1. alpha-yttrium disilicate (P-1), mobile holes (h⁺): HSE06 with spin–orbit coupling (remark: The holes are so heavy that they may hop rather than move in bands, which the calculation assumes) thermopower S with 1e+18 carriers/cm³ at 600 K 765 μV K⁻¹, thermopower S with 1e+19 carriers/cm³ at 600 K 566 μV K⁻¹, thermopower S with 1e+20 carriers/cm³ at 600 K 368 μV K⁻¹, thermopower S with 1e+21 carriers/cm³ at 600 K 170 μV K⁻¹
2. NaTaN2 (R-3m), mobile holes (h⁺): r²SCAN with spin–orbit coupling thermopower S with 1e+18 carriers/cm³ at 600 K 606 μV K⁻¹, thermopower S with 1e+19 carriers/cm³ at 600 K 410 μV K⁻¹, thermopower S with 1e+20 carriers/cm³ at 600 K 228 μV K⁻¹, thermopower S with 1e+21 carriers/cm³ at 600 K 121 μV K⁻¹
3. NaTbSe2 (R-3m), electrons: HSE06 thermopower S with 1e+18 carriers/cm³ at 600 K -609 μV K⁻¹, thermopower S with 1e+19 carriers/cm³ at 600 K -412 μV K⁻¹, thermopower S with 1e+20 carriers/cm³ at 600 K -221 μV K⁻¹, thermopower S with 1e+21 carriers/cm³ at 600 K -74 μV K⁻¹
4. Au3ScO6 (P-1), mobile holes (h⁺): HSE06 with spin–orbit coupling thermopower S with 1e+18 carriers/cm³ at 600 K 707 μV K⁻¹, thermopower S with 1e+19 carriers/cm³ at 600 K 509 μV K⁻¹, thermopower S with 1e+20 carriers/cm³ at 600 K 316 μV K⁻¹, thermopower S with 1e+21 carriers/cm³ at 600 K 156 μV K⁻¹
5. CuHg2AlTe4 (Pmn21), conduction-band electrons: HSE06 with spin–orbit coupling thermopower S with 1e+18 carriers/cm³ at 600 K -272 μV K⁻¹, thermopower S with 1e+19 carriers/cm³ at 600 K -115 μV K⁻¹, thermopower S with 1e+20 carriers/cm³ at 600 K -87 μV K⁻¹
6. BaSb3 (C2/m), conduction-band electrons: r²SCAN with spin–orbit coupling (remark: The undoped crystal's own electrons and holes change the coefficient by 10 μV/K or more up to 10²⁰ per cm³ at 300 K, up to 10²¹ at 600 K and up to 10²¹ at 900 K, and the second set's often at heavier doping and lower temperature too. Those values, of which some even have their sign reversed, hang on the overlap, and on giving electrons and holes the same relaxation time. r2SCAN can close a real gap. HSE06 gives these bands no gap) thermopower S with 1e+18 carriers/cm³ at 600 K -3 μV K⁻¹, thermopower S with 1e+19 carriers/cm³ at 600 K -3 μV K⁻¹, thermopower S with 1e+20 carriers/cm³ at 600 K -7 μV K⁻¹, thermopower S with 1e+21 carriers/cm³ at 600 K -44 μV K⁻¹
7. HoNiSb (F-43m), electrons: HSE06 thermopower S with 1e+18 carriers/cm³ at 600 K -69 μV K⁻¹, thermopower S with 1e+19 carriers/cm³ at 600 K -422 μV K⁻¹, thermopower S with 1e+20 carriers/cm³ at 600 K -263 μV K⁻¹, thermopower S with 1e+21 carriers/cm³ at 600 K -90 μV K⁻¹
8. BaIr2B2 (I4/mmm), mobile holes (h⁺): r²SCAN with spin–orbit coupling (remark: The undoped crystal's own electrons and holes change the coefficient by 10 μV/K or more up to 10²¹ per cm³ at 300 K, up to 10²¹ at 600 K and up to 10²¹ at 900 K, and the second set's often at heavier doping and lower temperature too. Those values hang on the overlap, and on giving electrons and holes the same relaxation time. r2SCAN can close a real gap. HSE06 gives these bands no gap) thermopower S with 1e+18 carriers/cm³ at 600 K 10 μV K⁻¹, thermopower S with 1e+19 carriers/cm³ at 600 K 10 μV K⁻¹, thermopower S with 1e+20 carriers/cm³ at 600 K 10 μV K⁻¹, thermopower S with 1e+21 carriers/cm³ at 600 K 9 μV K⁻¹
9. Ag2S (silver sulfide) (P212121), conduction-band electrons: r²SCAN with spin–orbit coupling (remark: The undoped crystal's own electrons and holes change the coefficient by 10 μV/K or more up to 10¹⁹ per cm³ at 300 K, up to 10¹⁹ at 600 K and up to 10²⁰ at 900 K, and the second set's often at heavier doping and lower temperature too. Those values hang on the overlap, and on giving electrons and holes the same relaxation time. r2SCAN can close a real gap. HSE06 gives these bands a gap of 0.11 eV) thermopower S with 1e+18 carriers/cm³ at 600 K -55 μV K⁻¹, thermopower S with 1e+19 carriers/cm³ at 600 K -65 μV K⁻¹, thermopower S with 1e+20 carriers/cm³ at 600 K -76 μV K⁻¹
10. ordered Hf0.5Ti0.5O2 (P2/c), conduction-band electrons: r²SCAN with spin–orbit coupling thermopower S with 1e+18 carriers/cm³ at 600 K -801 μV K⁻¹, thermopower S with 1e+19 carriers/cm³ at 600 K -602 μV K⁻¹, thermopower S with 1e+20 carriers/cm³ at 600 K -405 μV K⁻¹, thermopower S with 1e+21 carriers/cm³ at 600 K -212 μV K⁻¹
11. Nb2Rh2InSb (I-42d), electrons: r²SCAN with spin–orbit coupling (remark: The undoped crystal's own electrons and holes change the coefficient by 10 μV/K or more up to 10¹⁸ per cm³ at 600 K and up to 10¹⁹ at 900 K, and the second set's often at heavier doping and lower temperature too. Those values hang on the gap, and on giving electrons and holes the same relaxation time. HSE06 gives these bands a gap of 0.82 eV) thermopower S with 1e+18 carriers/cm³ at 600 K -395 μV K⁻¹, thermopower S with 1e+19 carriers/cm³ at 600 K -350 μV K⁻¹, thermopower S with 1e+20 carriers/cm³ at 600 K -173 μV K⁻¹, thermopower S with 1e+21 carriers/cm³ at 600 K -49 μV K⁻¹
12. Na2TiF6 (sodium hexafluorotitanate) (P321), conduction-band electrons: HSE06 with spin–orbit coupling (remark: The electrons are so heavy that they may hop rather than move in bands, which the calculation assumes) thermopower S with 1e+18 carriers/cm³ at 600 K -859 μV K⁻¹, thermopower S with 1e+19 carriers/cm³ at 600 K -660 μV K⁻¹, thermopower S with 1e+20 carriers/cm³ at 600 K -462 μV K⁻¹, thermopower S with 1e+21 carriers/cm³ at 600 K -264 μV K⁻¹
13. LiHC2O2 (P-1), electrons: r²SCAN with spin–orbit coupling thermopower S with 1e+18 carriers/cm³ at 600 K -791 μV K⁻¹, thermopower S with 1e+19 carriers/cm³ at 600 K -593 μV K⁻¹, thermopower S with 1e+20 carriers/cm³ at 600 K -395 μV K⁻¹, thermopower S with 1e+21 carriers/cm³ at 600 K -199 μV K⁻¹
14. orthorhombic perovskite potassium cadmium fluoride, conduction-band electrons: r²SCAN with spin–orbit coupling thermopower S with 1e+18 carriers/cm³ at 600 K -493 μV K⁻¹, thermopower S with 1e+19 carriers/cm³ at 600 K -298 μV K⁻¹, thermopower S with 1e+20 carriers/cm³ at 600 K -123 μV K⁻¹
15. La4Zr3O12 (P-1), conduction-band electrons: r²SCAN with spin–orbit coupling thermopower S with 1e+18 carriers/cm³ at 600 K -689 μV K⁻¹, thermopower S with 1e+19 carriers/cm³ at 600 K -490 μV K⁻¹, thermopower S with 1e+20 carriers/cm³ at 600 K -293 μV K⁻¹, thermopower S with 1e+21 carriers/cm³ at 600 K -103 μV K⁻¹
16. ordered Cs0.5Li0.5Br (P4/nmm), mobile holes (h⁺): r²SCAN with spin–orbit coupling thermopower S with 1e+18 carriers/cm³ at 600 K 716 μV K⁻¹, thermopower S with 1e+19 carriers/cm³ at 600 K 517 μV K⁻¹, thermopower S with 1e+20 carriers/cm³ at 600 K 320 μV K⁻¹, thermopower S with 1e+21 carriers/cm³ at 600 K 130 μV K⁻¹
17. Ca2Ti2SnO8 (C2/m), mobile holes (h⁺): r²SCAN with spin–orbit coupling thermopower S with 1e+18 carriers/cm³ at 600 K 842 μV K⁻¹, thermopower S with 1e+19 carriers/cm³ at 600 K 644 μV K⁻¹, thermopower S with 1e+20 carriers/cm³ at 600 K 446 μV K⁻¹, thermopower S with 1e+21 carriers/cm³ at 600 K 249 μV K⁻¹
18. Ta4Ir5Sb5 (I-4), conduction-band electrons: r²SCAN with spin–orbit coupling (remark: The undoped crystal's own electrons and holes change the coefficient by 10 μV/K or more up to 10¹⁸ per cm³ at 900 K, and the second set's often at heavier doping and lower temperature too. Those values hang on the gap, and on giving electrons and holes the same relaxation time. HSE06 gives these bands a gap of 1.53 eV) thermopower S with 1e+18 carriers/cm³ at 600 K -606 μV K⁻¹, thermopower S with 1e+19 carriers/cm³ at 600 K -409 μV K⁻¹, thermopower S with 1e+20 carriers/cm³ at 600 K -219 μV K⁻¹, thermopower S with 1e+21 carriers/cm³ at 600 K -60 μV K⁻¹
19. BeCdSn2As4 (I-42m), mobile holes (h⁺): r²SCAN with spin–orbit coupling (remark: The undoped crystal's own electrons and holes change the coefficient by 10 μV/K or more up to 10¹⁹ per cm³ at 600 K and up to 10²⁰ at 900 K, and the second set's often at heavier doping and lower temperature too. Those values, of which some even have their sign reversed, hang on the gap, and on giving electrons and holes the same relaxation time. r2SCAN usually makes a gap too narrow. HSE06 gives these bands a gap of 0.60 eV) thermopower S with 1e+18 carriers/cm³ at 600 K -86 μV K⁻¹, thermopower S with 1e+19 carriers/cm³ at 600 K 304 μV K⁻¹, thermopower S with 1e+20 carriers/cm³ at 600 K 195 μV K⁻¹, thermopower S with 1e+21 carriers/cm³ at 600 K 79 μV K⁻¹
20. CaAgBi (P63mc), mobile holes (h⁺): HSE06 with spin–orbit coupling thermopower S with 1e+18 carriers/cm³ at 600 K -60 μV K⁻¹, thermopower S with 1e+19 carriers/cm³ at 600 K -54 μV K⁻¹, thermopower S with 1e+20 carriers/cm³ at 600 K 17 μV K⁻¹
21. Ga2TiO5 (C2/c), mobile holes (h⁺): r²SCAN with spin–orbit coupling thermopower S with 1e+18 carriers/cm³ at 600 K 798 μV K⁻¹, thermopower S with 1e+19 carriers/cm³ at 600 K 600 μV K⁻¹, thermopower S with 1e+20 carriers/cm³ at 600 K 403 μV K⁻¹, thermopower S with 1e+21 carriers/cm³ at 600 K 210 μV K⁻¹
22. Na3InCl6 (P-31c), mobile holes (h⁺): r²SCAN with spin–orbit coupling (remark: The holes are so heavy that they may hop rather than move in bands, which the calculation assumes) thermopower S with 1e+18 carriers/cm³ at 600 K 859 μV K⁻¹, thermopower S with 1e+19 carriers/cm³ at 600 K 661 μV K⁻¹, thermopower S with 1e+20 carriers/cm³ at 600 K 463 μV K⁻¹, thermopower S with 1e+21 carriers/cm³ at 600 K 265 μV K⁻¹
23. Na4OI2 (I4/mmm), conduction-band electrons: HSE06 with spin–orbit coupling thermopower S with 1e+18 carriers/cm³ at 600 K -424 μV K⁻¹, thermopower S with 1e+19 carriers/cm³ at 600 K -232 μV K⁻¹, thermopower S with 1e+20 carriers/cm³ at 600 K -80 μV K⁻¹
24. YAgW2O8 (C2/m), conduction-band electrons: r²SCAN with spin–orbit coupling thermopower S with 1e+18 carriers/cm³ at 600 K -761 μV K⁻¹, thermopower S with 1e+19 carriers/cm³ at 600 K -562 μV K⁻¹, thermopower S with 1e+20 carriers/cm³ at 600 K -364 μV K⁻¹, thermopower S with 1e+21 carriers/cm³ at 600 K -162 μV K⁻¹